Within r2SCAN+rVV10, a RbVCl<sub>6</sub>(101) slab (No. 15) is found to have a surface energy of 0.2 J/m².
a TiNiSb(111) slab (No. 216) was studied in r2SCAN+rVV10, where its surface energy equals 1.4 J/m².
Within r2SCAN+rVV10, a NaBiSe<sub>2</sub>(21-34) slab (No. 166) is found to have a surface energy of 0.5 J/m².
The (100) surface of CsLiGa2S2Cl4 (C2/c) was studied in DFT-r2SCAN, where its surface energy equals 0.1 J/m².
a Lu<sub>2</sub>In<sub>2</sub>Te<sub>3</sub>Se(0001) slab (No. 160) was studied in DFT-r2SCAN, where its surface energy equals 0.1 J/m².
Within DFT-r2SCAN, an orthorhombic perovskite barium cerate(121) slab (No. 62) is found to have a surface energy of 0.9 J/m².
Within DFT-r2SCAN, a MoRuGe(331) slab (No. 216) is found to have a surface energy of 2.3 J/m².
The (101) surface of BeH2 (I-42d) was studied in DFT-r2SCAN, where its surface energy equals 0.3 J/m².